{"compound": "reaction Mo(N(CH3)2)4* + O* → Mo(CH3NCH2)(N(CH3)2)3* + OH* on Mo(111)", "method": "harmonic transition-state theory on r²SCAN+rVV10//rev-vdW-DF2", "remark": "the same calculation in rev-vdW-DF2 missed its lab check on barriers", "log10 k_fwd (s⁻¹ per site, unit coverages) at 200 °C": 7.2, "log10 k_fwd (s⁻¹ per site, unit coverages) at 300 °C": 8.1, "log10 k_fwd (s⁻¹ per site, unit coverages) at 400 °C": 8.8, "common logarithm of the rate constant of the back reaction in s⁻¹ per site, at 300 °C and unit coverages": 3.2}